Calculated properties

rSCAN predicts that Rb2HfCl4Br2 (space group C2/m) (remark: doubtful: it includes the strain energy of another functional's geometry) has an E_f of -2.2 eV per atom.
CAM-B3LYP gives C5H3ClN2O2 (space group P1) a calculated bandgap energy of 6.6 eV.